At the r2SCAN level, the (001) facet of CuInSe<sub>4</sub>Zn<sub>2</sub> [I-42m] (terminated by a half-occupied layer of Zn over 2 Se) shows a calculated electronic band gap of the surface of 0.71 eV.
According to r2SCAN, the (11-1) surface of AgGeSiP3 [Cm] (ending in 2 P over P and, on the other side, ending in AgGeSi over P) has a mean surface energy γ of 0.53 J/m2 and an isotropic part of the mean tensile surface stress of 1.5 N/m.
At the r2SCAN level, the (010) facet of NbO<sub>4</sub>Tb [C2/c] (terminated by 2 O over Tb) shows a displacement of surface oxygen atoms away from the middle of the slab of -0.03 Å.
At the r2SCAN level, the (011) facet of CuMn<sub>3</sub>O<sub>16</sub>P<sub>4</sub> [Pm] (terminated by O over O, P, 2 O and Cu) shows an E<sub>vac</sub> − E<sub>F</sub> of 7.93 eV.